Computed values

Q: What does AMSET, without screening, in r²SCAN with spin-orbit coupling give for Th<sub>2</sub>Se<sub>5</sub> in Pbcn (temperature: 600, carriers: holes, doping: 19)?
A: The AMSET-predicted Seebeck coefficient α at n<sub>h</sub> = 10¹⁹ cm⁻³ and T = 600 K is 509 μV K⁻¹.

Task: estimate the AMSET without the carriers' screening of phonons (r²SCAN's bands fitted to HSE06's, with spin-orbit coupling) result for SnBi<sub>2</sub>Te<sub>4</sub> in R-3m.
Answer: AMSET-predicted Seebeck coefficient α at n<sub>h</sub> = 10¹⁹ cm⁻³ and T = 600 K 161 μV K⁻¹ and polar optical phonon scattering rate of holes in the pure crystal at 600 K 62.9 per ps

Task: estimate the AMSET without the carriers' screening of phonons (r²SCAN's bands fitted to HSE06's, with spin-orbit coupling) result for ordered GeSe<sub>0.5</sub>S<sub>0.5</sub> in P-1.
Answer: AMSET-predicted Seebeck coefficient α at n<sub>h</sub> = 10¹⁹ cm⁻³ and T = 600 K 431 μV K⁻¹, polar optical phonon scattering rate of holes in the pure crystal at 600 K 122.1 per ps, fraction of hole scattering due to polar phonons in the pure crystal at 600 K 89 % and p-type conductivity at p = 10¹⁹ cm⁻³ and 600 K (AMSET) 19 S/cm

Task: estimate the AMSET without the carriers' screening of phonons (r²SCAN's bands fitted to HSE06's, with spin-orbit coupling) result for CuBe2GaTe4 in I-4 (temperature: 600, bands: hse06, carriers: holes, doping: 19).
Answer: AMSET-predicted Seebeck coefficient α at n<sub>h</sub> = 10¹⁹ cm⁻³ and T = 600 K 346 μV K⁻¹, maximum p-type power factor at 600 K from AMSET 23.3 μW/(cm K²), p-type PF_max (AMSET, best axis, 600 K) 23.4 μW/(cm K²), ratio of the maximum p-type power factor along the best axis to the worst-axis power factor at the same carrier concentration (AMSET, 600 K) 1.0 and peak p-type ZT at 600 K with an assumed lattice thermal conductivity 0.86

Q: What does AMSET without the carriers' screening of phonons (r²SCAN's bands fitted to HSE06's, with spin-orbit coupling) give for Sr3GeBr2 in C2/m (temperature: 600, bands: hse06, carriers: holes, doping: 19)?
A: The AMSET-predicted Seebeck coefficient α at n<sub>h</sub> = 10¹⁹ cm⁻³ and T = 600 K is 456 μV K⁻¹, the maximum p-type power factor at 600 K from AMSET is 2.5 μW/(cm K²), the p-type PF_max (AMSET, best axis, 600 K) is 3.9 μW/(cm K²), the ratio of the maximum p-type power factor along the best axis to the worst-axis power factor at the same carrier concentration (AMSET, 600 K) is 91.1 and the peak p-type ZT at 600 K with an assumed lattice thermal conductivity is 0.15.

Task: estimate the AMSET, without screening, in r²SCAN with spin-orbit coupling result for PbSb<sub>2</sub>Te<sub>4</sub> in R-3m (temperature: 600, carriers: holes, doping: 19).
Answer: AMSET-predicted Seebeck coefficient α at n<sub>h</sub> = 10¹⁹ cm⁻³ and T = 600 K 247 μV K⁻¹

Task: estimate the AMSET without the carriers' screening of phonons (r²SCAN's bands fitted to HSE06's, with spin-orbit coupling) result for In<sub>2</sub>BaSb<sub>4</sub> in Pnma (temperature: 600, bands: hse06, carriers: holes, doping: 19).
Answer: AMSET-predicted Seebeck coefficient α at n<sub>h</sub> = 10¹⁹ cm⁻³ and T = 600 K 261 μV K⁻¹, maximum p-type power factor at 600 K from AMSET 4.6 μW/(cm K²), p-type PF_max (AMSET, best axis, 600 K) 15.8 μW/(cm K²), ratio of the maximum p-type power factor along the best axis to the worst-axis power factor at the same carrier concentration (AMSET, 600 K) 86.1 and peak p-type ZT at 600 K with an assumed lattice thermal conductivity 0.23

Task: estimate the AMSET without the carriers' screening of phonons (r²SCAN's bands fitted to HSE06's, without spin-orbit coupling) result for GaInCu<sub>2</sub>TeS<sub>3</sub> in P1 (temperature: 600, bands: hse06, carriers: holes, doping: 19).
Answer: AMSET-predicted Seebeck coefficient α at n<sub>h</sub> = 10¹⁹ cm⁻³ and T = 600 K 479 μV K⁻¹, maximum p-type power factor at 600 K from AMSET 27.5 μW/(cm K²), p-type PF_max (AMSET, best axis, 600 K) 29.1 μW/(cm K²), ratio of the maximum p-type power factor along the best axis to the worst-axis power factor at the same carrier concentration (AMSET, 600 K) 1.1 and peak p-type ZT at 600 K with an assumed lattice thermal conductivity 0.90

Q: What does AMSET without the carriers' screening of phonons (r²SCAN's bands fitted to HSE06's, with spin-orbit coupling) give for Bi<sub>2</sub>TeS<sub>2</sub> in R-3m?
A: The AMSET-predicted Seebeck coefficient α at n<sub>h</sub> = 10¹⁹ cm⁻³ and T = 600 K is 454 μV K⁻¹, the polar optical phonon scattering rate of holes in the pure crystal at 600 K is 238.6 per ps, the fraction of hole scattering due to polar phonons in the pure crystal at 600 K is 85 % and the p-type conductivity at p = 10¹⁹ cm⁻³ and 600 K (AMSET) is 15 S/cm.

Q: What does AMSET without the carriers' screening of phonons (r²SCAN's bands fitted to HSE06's, with spin-orbit coupling) give for wurtzite-stannite copper zinc tin sulfide (temperature: 600, bands: hse06, carriers: holes, doping: 19)?
A: The AMSET-predicted Seebeck coefficient α at n<sub>h</sub> = 10¹⁹ cm⁻³ and T = 600 K is 441 μV K⁻¹ and the ratio of the maximum p-type power factor along the best axis to the worst-axis power factor at the same carrier concentration (AMSET, 600 K) is 1.6.

Task: estimate the AMSET without the carriers' screening of phonons (r²SCAN's bands fitted to HSE06's, with spin-orbit coupling) result for InGeTe3 in R-3 (temperature: 600, bands: hse06, carriers: holes, doping: 19).
Answer: AMSET-predicted Seebeck coefficient α at n<sub>h</sub> = 10¹⁹ cm⁻³ and T = 600 K 351 μV K⁻¹, maximum p-type power factor at 600 K from AMSET 14.3 μW/(cm K²), p-type PF_max (AMSET, best axis, 600 K) 17.7 μW/(cm K²), ratio of the maximum p-type power factor along the best axis to the worst-axis power factor at the same carrier concentration (AMSET, 600 K) 2.1 and peak p-type ZT at 600 K with an assumed lattice thermal conductivity 0.62

Q: What does AMSET without the carriers' screening of phonons (r²SCAN's bands fitted to HSE06's, with spin-orbit coupling) give for SiSe in Pnma?
A: The AMSET-predicted Seebeck coefficient α at n<sub>h</sub> = 10¹⁹ cm⁻³ and T = 600 K is 319 μV K⁻¹, the polar optical phonon scattering rate of holes in the pure crystal at 600 K is 62.4 per ps, the fraction of hole scattering due to polar phonons in the pure crystal at 600 K is 61 % and the p-type conductivity at p = 10¹⁹ cm⁻³ and 600 K (AMSET) is 40 S/cm.

Task: estimate the AMSET without the carriers' screening of phonons (r²SCAN's bands fitted to HSE06's, with spin-orbit coupling) result for CdCu<sub>2</sub>SiSe<sub>2</sub>S<sub>2</sub> in Pmn2<sub>1</sub> (temperature: 600, bands: hse06, carriers: holes, doping: 19).
Answer: AMSET-predicted Seebeck coefficient α at n<sub>h</sub> = 10¹⁹ cm⁻³ and T = 600 K 477 μV K⁻¹, maximum p-type power factor at 600 K from AMSET 12.3 μW/(cm K²), p-type PF_max (AMSET, best axis, 600 K) 25.1 μW/(cm K²), ratio of the maximum p-type power factor along the best axis to the worst-axis power factor at the same carrier concentration (AMSET, 600 K) 4.8 and peak p-type ZT at 600 K with an assumed lattice thermal conductivity 0.52

Q: What does AMSET without the carriers' screening of phonons (r²SCAN's bands fitted to HSE06's, with spin-orbit coupling) give for AlInAg<sub>2</sub>Se<sub>4</sub> in I-4 (temperature: 600, bands: hse06, carriers: holes, doping: 19)?
A: The AMSET-predicted Seebeck coefficient α at n<sub>h</sub> = 10¹⁹ cm⁻³ and T = 600 K is 454 μV K⁻¹, the maximum p-type power factor at 600 K from AMSET is 8.7 μW/(cm K²), the p-type PF_max (AMSET, best axis, 600 K) is 9.0 μW/(cm K²), the ratio of the maximum p-type power factor along the best axis to the worst-axis power factor at the same carrier concentration (AMSET, 600 K) is 1.1 and the peak p-type ZT at 600 K with an assumed lattice thermal conductivity is 0.39.

Q: What does AMSET without the carriers' screening of phonons (r²SCAN's bands fitted to HSE06's, with spin-orbit coupling) give for Be<sub>2</sub>ZnTe<sub>3</sub> in Imm2 (temperature: 600, bands: hse06, carriers: holes, doping: 19)?
A: The AMSET-predicted Seebeck coefficient α at n<sub>h</sub> = 10¹⁹ cm⁻³ and T = 600 K is 344 μV K⁻¹, the maximum p-type power factor at 600 K from AMSET is 16.5 μW/(cm K²), the p-type PF_max (AMSET, best axis, 600 K) is 18.6 μW/(cm K²), the ratio of the maximum p-type power factor along the best axis to the worst-axis power factor at the same carrier concentration (AMSET, 600 K) is 1.2 and the peak p-type ZT at 600 K with an assumed lattice thermal conductivity is 0.61.

Q: What does AMSET without the carriers' screening of phonons (r²SCAN's bands fitted to HSE06's, with spin-orbit coupling) give for Ga<sub>4</sub>GeSb<sub>2</sub>Te in I-4 (temperature: 600, bands: hse06, carriers: holes, doping: 19)?
A: The AMSET-predicted Seebeck coefficient α at n<sub>h</sub> = 10¹⁹ cm⁻³ and T = 600 K is 327 μV K⁻¹, the maximum p-type power factor at 600 K from AMSET is 41.7 μW/(cm K²), the p-type PF_max (AMSET, best axis, 600 K) is 42.5 μW/(cm K²), the ratio of the maximum p-type power factor along the best axis to the worst-axis power factor at the same carrier concentration (AMSET, 600 K) is 1.1 and the peak p-type ZT at 600 K with an assumed lattice thermal conductivity is 1.19.

Task: estimate the AMSET without the carriers' screening of phonons (r²SCAN's bands fitted to HSE06's, with spin-orbit coupling) result for rhombohedral bismuth(III) telluride in R-3m.
Answer: AMSET-predicted Seebeck coefficient α at n<sub>h</sub> = 10¹⁹ cm⁻³ and T = 600 K -17 μV K⁻¹, polar optical phonon scattering rate of holes in the pure crystal at 600 K 117.7 per ps and fraction of hole scattering due to polar phonons in the pure crystal at 600 K 80 %

Task: estimate the AMSET without the carriers' screening of phonons (r²SCAN's bands fitted to HSE06's, with spin-orbit coupling) result for ordered Ga<sub>0.5</sub>Al<sub>0.5</sub>N in Pna2<sub>1</sub> (temperature: 600, bands: hse06, carriers: holes, doping: 19).
Answer: AMSET-predicted Seebeck coefficient α at n<sub>h</sub> = 10¹⁹ cm⁻³ and T = 600 K 482 μV K⁻¹, maximum p-type power factor at 600 K from AMSET 10.4 μW/(cm K²), p-type PF_max (AMSET, best axis, 600 K) 11.0 μW/(cm K²), ratio of the maximum p-type power factor along the best axis to the worst-axis power factor at the same carrier concentration (AMSET, 600 K) 1.1 and peak p-type ZT at 600 K with an assumed lattice thermal conductivity 0.45

Q: What does AMSET without the carriers' screening of phonons (r²SCAN's bands fitted to HSE06's, with spin-orbit coupling) give for InSbSe in Pm?
A: The AMSET-predicted Seebeck coefficient α at n<sub>h</sub> = 10¹⁹ cm⁻³ and T = 600 K is 373 μV K⁻¹, the polar optical phonon scattering rate of holes in the pure crystal at 600 K is 107.0 per ps, the fraction of hole scattering due to polar phonons in the pure crystal at 600 K is 76 % and the p-type conductivity at p = 10¹⁹ cm⁻³ and 600 K (AMSET) is 25 S/cm.

Q: What does AMSET without the carriers' screening of phonons (r²SCAN's bands fitted to HSE06's, with spin-orbit coupling) give for As<sub>2</sub>Te<sub>2</sub>Se in R-3m?
A: The AMSET-predicted Seebeck coefficient α at n<sub>h</sub> = 10¹⁹ cm⁻³ and T = 600 K is 421 μV K⁻¹ and the polar optical phonon scattering rate of holes in the pure crystal at 600 K is 85.3 per ps.

Q: What does AMSET without the carriers' screening of phonons (r²SCAN's bands fitted to HSE06's, without spin-orbit coupling) give for Ag<sub>3</sub>K<sub>2</sub>RbAs<sub>2</sub> in R-3m (temperature: 600, bands: hse06, carriers: holes, doping: 19)?
A: The AMSET-predicted Seebeck coefficient α at n<sub>h</sub> = 10¹⁹ cm⁻³ and T = 600 K is 444 μV K⁻¹, the maximum p-type power factor at 600 K from AMSET is 9.1 μW/(cm K²), the p-type PF_max (AMSET, best axis, 600 K) is 17.3 μW/(cm K²), the ratio of the maximum p-type power factor along the best axis to the worst-axis power factor at the same carrier concentration (AMSET, 600 K) is 2.9 and the peak p-type ZT at 600 K with an assumed lattice thermal conductivity is 0.39.

Task: estimate the AMSET without the carriers' screening of phonons (r²SCAN's bands fitted to HSE06's, with spin-orbit coupling) result for ordered ZnSe<sub>0.75</sub>S<sub>0.25</sub> in I-42m (temperature: 600, bands: hse06, carriers: holes, doping: 19).
Answer: AMSET-predicted Seebeck coefficient α at n<sub>h</sub> = 10¹⁹ cm⁻³ and T = 600 K 411 μV K⁻¹, maximum p-type power factor at 600 K from AMSET 11.7 μW/(cm K²), p-type PF_max (AMSET, best axis, 600 K) 11.9 μW/(cm K²), ratio of the maximum p-type power factor along the best axis to the worst-axis power factor at the same carrier concentration (AMSET, 600 K) 1.1 and peak p-type ZT at 600 K with an assumed lattice thermal conductivity 0.45

Task: estimate the AMSET without the carriers' screening of phonons (r²SCAN's bands fitted to HSE06's, with spin-orbit coupling) result for CaZn2P2 in P-3m1 (temperature: 600, bands: hse06, carriers: holes, doping: 19).
Answer: AMSET-predicted Seebeck coefficient α at n<sub>h</sub> = 10¹⁹ cm⁻³ and T = 600 K 356 μV K⁻¹, maximum p-type power factor at 600 K from AMSET 20.0 μW/(cm K²), p-type PF_max (AMSET, best axis, 600 K) 20.5 μW/(cm K²), ratio of the maximum p-type power factor along the best axis to the worst-axis power factor at the same carrier concentration (AMSET, 600 K) 1.1 and peak p-type ZT at 600 K with an assumed lattice thermal conductivity 0.61

Q: What does AMSET without the carriers' screening of phonons (r²SCAN's bands fitted to HSE06's, with spin-orbit coupling) give for SnGe4Te4Se in R3m?
A: The AMSET-predicted Seebeck coefficient α at n<sub>h</sub> = 10¹⁹ cm⁻³ and T = 600 K is 331 μV K⁻¹ and the polar optical phonon scattering rate of holes in the pure crystal at 600 K is 34.7 per ps.